[r²SCAN+rVV10] otherwise H-covered diamond(110), reaction NH2* → NH2(g) (desorption of a radical) at a surface C atom, a neighbouring C bears H, 1.07 nm² cell: length of the C-N bond before it breaks = 1.50 Å